Calculated properties

When an H atom (neighbours Zn at 1.68 Å (which has 4 O), Ga at 1.99 Å (4 O); nearest O at 2.15 and 2.41 Å) with the most spin in its sphere at interstitial H (charge 0; as H on metal; nearest metals Zn at 1.7 Å, Ga at 2.0 Å, In at 2.9 Å, In at 3.0 Å and Ga at 3.2 Å) in amorphous oxide with a metal composition of In:Ga:Zn = 2:1:2 is calculated with DFT (r2SCAN) (remark: a learned potential made the glass; the structure isn't a minimum in HSE06; this form is never the stable one in HSE06), the isotropic part of the ¹H hyperfine tensor is 770 MHz, the principal value of A(¹H) with the smallest magnitude is 768 MHz, the principal ¹H hyperfine coupling constant of intermediate magnitude is 771 MHz and the principal ¹H hyperfine coupling constant of greatest magnitude is 773 MHz.
We ran HSE06 on r2SCAN geometries on an H atom (neighbours Ga at 1.62 Å (which has 3 O); nearest O at 2.58 and 2.60 Å) at an O vacancy holding one H (charge 0; as H on metal; the missing O was bonded to 1 In and 3 Ga; nearest metals Ga at 1.7 Å, In at 2.2 Å, Ga at 2.3 Å, Ga at 2.4 Å and Ga at 3.0 Å) in amorphous oxide with a metal composition of In:Ga:Zn = 1:3:2 (remark: not checked against measurements; a learned potential made the glass; this form is never the stable one in HSE06) and found that its isotropic part of the ¹H hyperfine tensor is 87 MHz, its principal value of A(¹H) with the smallest magnitude is 81.0 MHz, its principal ¹H hyperfine coupling constant of intermediate magnitude is 82.0 MHz and its principal ¹H hyperfine coupling constant of greatest magnitude is 99.0 MHz.
When an H atom (neighbours Zn at 1.69 Å (which has 4 O), Zn at 1.80 Å (4 O); nearest O at 2.32 and 2.52 Å) at interstitial H (charge 0; as H on metal; nearest metals Zn at 1.7 Å, Zn at 1.8 Å, Zn at 2.9 Å, In at 3.1 Å and Zn at 3.2 Å) in a-InZnO (In:Zn = 1:2) is calculated with HSE06 on r2SCAN geometries (remark: a learned potential made the glass; this form is never the stable one in HSE06), the isotropic part of the ¹H hyperfine tensor is 661 MHz, the principal value of A(¹H) with the smallest magnitude is 660 MHz, the principal ¹H hyperfine coupling constant of intermediate magnitude is 662 MHz and the principal ¹H hyperfine coupling constant of greatest magnitude is 663 MHz.
When an H atom (neighbours In at 1.77 Å (which has 4 O), In at 1.91 Å (5 O); nearest O at 2.34 and 2.67 Å) at an O vacancy holding one H (charge 0; as H on metal; the missing O was bonded to 3 In and 1 Ga; nearest metals In at 1.6 Å, Ga at 2.2 Å, In at 2.3 Å, In at 3.3 Å and Ga at 3.6 Å) in amorphous In-Ga oxide (In:Ga = 1:1) is calculated with LAK on r2SCAN geometries (remark: not checked against measurements; a learned potential made the glass; this form is never the stable one in HSE06), the isotropic part of the ¹H hyperfine tensor is 12.9 MHz, the principal value of A(¹H) with the smallest magnitude is 11.5 MHz, the principal ¹H hyperfine coupling constant of intermediate magnitude is 12.0 MHz and the principal ¹H hyperfine coupling constant of greatest magnitude is 15.2 MHz.
We ran LAK on r2SCAN geometries on an H atom (neighbours Zn at 1.89 Å (which has 5 O), Zn at 2.18 Å (4 O); nearest O at 2.19 and 2.48 Å) with the most spin in its sphere at interstitial H (charge 0; as H on metal; nearest metals Zn at 1.9 Å, Zn at 2.2 Å, Zn at 2.7 Å, Zn at 2.7 Å and Zn at 2.9 Å) in a-InZnO (In:Zn = 1:3) (remark: a learned potential made the glass; this form is never the stable one in HSE06) and found that its isotropic part of the ¹H hyperfine tensor is 1071 MHz, its principal value of A(¹H) with the smallest magnitude is 1067 MHz, its principal ¹H hyperfine coupling constant of intermediate magnitude is 1072 MHz and its principal ¹H hyperfine coupling constant of greatest magnitude is 1075 MHz.
We ran HSE06 on r2SCAN geometries on an H atom (neighbours Zn at 1.67 Å (which has 3 O), In at 1.81 Å (4 O); nearest O at 2.27 and 2.60 Å) at an O vacancy holding two H (charge +1; as two H on metals; the missing O was bonded to 1 In and 3 Zn; nearest metals Zn at 1.8 Å, Zn at 2.1 Å, In at 2.1 Å, Zn at 2.6 Å and Zn at 3.5 Å) in amorphous oxide with a metal composition of In:Ga:Zn = 1:1:2 (remark: a learned potential made the glass; this form is never the stable one in HSE06) and found that its isotropic part of the ¹H hyperfine tensor is 366 MHz, its principal value of A(¹H) with the smallest magnitude is 363 MHz, its principal ¹H hyperfine coupling constant of intermediate magnitude is 364 MHz and its principal ¹H hyperfine coupling constant of greatest magnitude is 372 MHz.
When an H atom (neighbours Zn at 1.57 Å (which has 2 O), In at 2.08 Å (4 O); nearest O at 2.75 and 2.81 Å) at an O vacancy holding one H (charge 0; as H on metal; the missing O was bonded to 1 In and 2 Zn; nearest metals Zn at 1.8 Å, In at 1.9 Å, Zn at 2.1 Å, Zn at 2.5 Å and Zn at 3.2 Å) in low-density amorphous structure of InGaZnO$_{4}$ at 5.24 grams per cubic centimetre is calculated with HSE06 on r2SCAN geometries (remark: not checked against measurements; a learned potential made the glass; this form is never the stable one in HSE06), the isotropic part of the ¹H hyperfine tensor is 3.9 MHz, the principal value of A(¹H) with the smallest magnitude is 3.0 MHz, the principal ¹H hyperfine coupling constant of intermediate magnitude is 3.4 MHz and the principal ¹H hyperfine coupling constant of greatest magnitude is 5.2 MHz.
We ran HSE06 on r2SCAN geometries on an H atom (no metal; nearest O at 2.23 and 2.35 Å) with the most spin in its sphere at interstitial H (charge 0; as unbonded H; nearest metals Ga at 2.4 Å, Ga at 2.7 Å, Ga at 2.8 Å, Ga at 2.9 Å and Ga at 3.0 Å) in amorphous Ga$_{2}$O$_{3}$ (a-Ga$_{2}$O$_{3}$) (remark: a learned potential made the glass; this form is never the stable one in HSE06) and found that its isotropic part of the ¹H hyperfine tensor is 1353 MHz, its principal value of A(¹H) with the smallest magnitude is 1348 MHz, its principal ¹H hyperfine coupling constant of intermediate magnitude is 1353 MHz and its principal ¹H hyperfine coupling constant of greatest magnitude is 1359 MHz.
We ran DFT (r2SCAN) on an H atom (neighbours Zn at 1.64 Å (which has 3 O), Zn at 1.73 Å (3 O); nearest O at 2.76 and 2.88 Å) at an O vacancy holding one H (charge 0; as H on metal; the missing O was bonded to 1 In and 2 Zn; nearest metals Zn at 1.8 Å, Zn at 1.8 Å, In at 2.6 Å, Ga at 3.3 Å and Ga at 3.7 Å) in amorphous oxide with a metal composition of In:Ga:Zn = 1:2:1 (remark: not checked against measurements; a learned potential made the glass; this form is never the stable one in HSE06) and found that its isotropic part of the ¹H hyperfine tensor is 40.7 MHz, its principal value of A(¹H) with the smallest magnitude is 36.6 MHz, its principal ¹H hyperfine coupling constant of intermediate magnitude is 37.2 MHz and its principal ¹H hyperfine coupling constant of greatest magnitude is 48.3 MHz.
We ran DFT (r2SCAN) on an H atom (neighbours Ga at 1.59 Å (which has 4 O), Zn at 1.91 Å (3 O); nearest O at 2.83 and 2.83 Å) at an O vacancy holding one H (charge 0; as H on metal; the missing O was bonded to 2 Ga and 1 Zn; nearest metals Ga at 1.9 Å, Ga at 1.9 Å, Zn at 2.0 Å, Ga at 3.6 Å and Ga at 3.6 Å) in a-GaZnO (Ga:Zn = 1:1) (remark: not checked against measurements; a learned potential made the glass; it may ionize in a larger cell; this form is never the stable one in HSE06) and found that its isotropic part of the ¹H hyperfine tensor is 53.6 MHz, its principal value of A(¹H) with the smallest magnitude is 44.7 MHz, its principal ¹H hyperfine coupling constant of intermediate magnitude is 46.8 MHz and its principal ¹H hyperfine coupling constant of greatest magnitude is 69.3 MHz.
When an H atom (neighbours Zn at 1.67 Å (which has 3 O), Zn at 1.68 Å (3 O); nearest O at 2.27 and 2.49 Å) at interstitial H (charge 0; as H on metal; nearest metals Zn at 1.7 Å, Zn at 1.7 Å, In at 2.8 Å, Zn at 3.0 Å and In at 3.0 Å) in amorphous In-Zn oxide (In:Zn = 1:5) is calculated with LAK on r2SCAN geometries (remark: a learned potential made the glass; the structure isn't a minimum in HSE06; this form is never the stable one in HSE06), the isotropic part of the ¹H hyperfine tensor is 235 MHz, the principal value of A(¹H) with the smallest magnitude is 235 MHz, the principal ¹H hyperfine coupling constant of intermediate magnitude is 235 MHz and the principal ¹H hyperfine coupling constant of greatest magnitude is 236 MHz.
We ran LAK on r2SCAN geometries on an H that isn't a hydroxyl's at an O vacancy holding one H (charge 0; with one electron trapped on metals) in amorphous In-Zn oxide (In:Zn = 2:1) (remark: not checked against measurements; a learned potential made the glass; such forms are almost never the stable ones; most sites may ionize in a larger cell; some sites aren't minima in HSE06) and found that its average isotropic ¹H hyperfine coupling constant over 4 sites is 72 MHz, its min a$_{iso}$(¹H) over 4 sites is 25 MHz, its maximum ¹H Fermi contact term among 4 sites is 174 MHz and its variability (1 SD) of the Fermi contact term of the ¹H hyperfine interaction across 4 sites is 69 MHz.